Formula & Case & Functional & Remark & Quadrupole coupling C_Q of ¹⁷O [MHz] \\
\hline
amorphous InGaZnO4 (cooled at 270 K/ps) & O atom (bonded to 2 In and 1 Ga at 1.84 to 2.19 Å), defect-free, quenched sample 3 & r²SCAN with semicore states & such values missed their lab check; a learned potential made the glass & 4.15 \\